DFT results

With r²SCAN+rVV10, we obtain for the neutral Mg self-interstitial in Mg1 O6 Sn3 Zn2 [Pmm2] (24-atom cell, from the pure elements) (remark: doubtful: it includes the strain energy of another functional's geometry) a formation energy of -0.29 eV.
Calculations on the neutral Mg self-interstitial in In1 Mg5 Zn2 [Fmmm] (32-atom cell, from the pure elements) with r²SCAN (remark: doubtful: the cell, or its vacuum, may be too small for this result) yield a formation energy of 0.78 eV.
With r²SCAN, we obtain for a neutral Rh vacancy in LaHfRh2 [P4/mmm] (32-atom cell, from the pure elements) a formation energy of 1.95 eV.
Calculations on a neutral Ge-on-Bi antisite in La6GeBi2Te3 [C2/m] (36-atom cell, from the pure elements) with DFT-LDA (remark: doubtful: it includes the strain energy of another functional's geometry) yield a formation energy of 0.70 eV.
With SevenNet-0 (machine-learned potential), we obtain for a neutral V-on-Mo antisite (site 1 of 4) in V3Mo5N8 [P2/m] (32-atom cell, from the pure elements) a formation energy of -1.39 eV.
With optB88-vdW, we obtain for a neutral Ti vacancy (site 2 of 2) in Ti3Nb3Ir2 [Pmm2] (32-atom cell, from the pure elements) (remark: doubtful: it includes the strain energy of another functional's geometry) a formation energy of 2.83 eV.
Calculations on a neutral interstitial N atom in C5 Nb2 Ti3 [R3̄m] (40-atom cell, from the pure elements) with SG4 (remark: doubtful: it includes the strain energy of another functional's geometry) yield a formation energy of 3.00 eV.
Calculations on a neutral Ga-on-Te antisite in Ga1 Se2 Te1 Y4 [P2/m] (32-atom cell, from the pure elements) with DFT-LDA (remark: doubtful: it includes the strain energy of another functional's geometry) yield a formation energy of 2.07 eV.